r²SCAN predicts that anti-Th3P4-type La4Sb3 has a bulk modulus of 57 GPa.